- Ge1 Se1, 2D form: DFT (PBE) (remark: without LO-TO splitting) highest phonon wavenumber at q = 0 (without LO–TO splitting) 232 cm-1